Computed values

Al2CdSeTe3 [P1, No. 1] was studied in DFT (PBEsol), where its bulk modulus equals 31 GPa.
Ag2Se3Si [Cmc21, No. 36] was studied in DFT (PBEsol), where its bulk modulus equals 54 GPa.
Within Stillinger-Weber (force field), CdHg2S2Te2Zn [Amm2, No. 38] is found to have a bulk modulus of 60 GPa.
Within DFT (PBEsol), CaAg2S2 [P-3m1] is found to have a bulk modulus of 71 GPa.
Hg4STe3 [Amm2, No. 38] was studied in Stillinger-Weber (force field), where its bulk modulus equals 47 GPa.
Within rev-vdW-DF2, As2BaHf [R-3m, No. 166] is found to have a bulk modulus of 67 GPa.
Within SevenNet-l3i5 (machine-learned potential), Al3Co4W [I4/mmm, No. 139] is found to have a bulk modulus of 201 GPa.
InMg2Nb [P4/mmm, No. 123] was studied in PET-OMat-S (machine-learned potential), where its bulk modulus equals 77 GPa.
Mg2SnSiP4 [I-4] was studied in DFT (r2SCAN), where its bulk modulus equals 71 GPa.
Within PET-OMat-S (machine-learned potential), CoFeSi2Sr [I-4m2, No. 119] is found to have a bulk modulus of 73 GPa.
TaIrGe [P-62m] was studied in DFT (PBEsol), where its bulk modulus equals 253 GPa.
Al2Mo [Cmmm, No. 65] was studied in PET-OMat-S (machine-learned potential), where its bulk modulus equals 138 GPa.
Within PET-OMAD-S (machine-learned potential), Zn4S2SeTe [Cm] is found to have a bulk modulus of 63 GPa.
Within B3LYP+SOC, SrN3Cl [P21/m] is found to have a bulk modulus of 39 GPa.
Within optPBE-vdW, AgAlTe4Zn2 [I-42m, No. 121] is found to have a bulk modulus of 42 GPa.
KLi2SbSeS3 [Cm] was studied in DFT (PBEsol), where its bulk modulus equals 26 GPa.
Within DFT (r2SCAN), SSeSr5Te3 [Cm, No. 8] is found to have a bulk modulus of 39 GPa.
Within PET-MAD-S 1.6 (machine-learned potential), CsO8W2Y [P-3m1, No. 164] is found to have a bulk modulus of 26 GPa.
Within PET-MAD-S 1.6 (machine-learned potential), ScB2C2 [I4/mcm] is found to have a bulk modulus of 178 GPa.
AgEuFS [P4/nmm, No. 129] was studied in SevenNet-0 (machine-learned potential), where its bulk modulus equals 64 GPa.
Within PBE0, Al3In2As5 [Imm2] is found to have a bulk modulus of 69 GPa.
RuTe2 [Pa-3] was studied in DFT (LDA), where its bulk modulus equals 139 GPa.
Within PET-OMat-S (machine-learned potential), Ag4Cd2Si2Se7S [Pm] is found to have a bulk modulus of 46 GPa.
SeTe2Zn3 [P3m1, No. 156] was studied in Stillinger-Weber (force field), where its bulk modulus equals 69 GPa.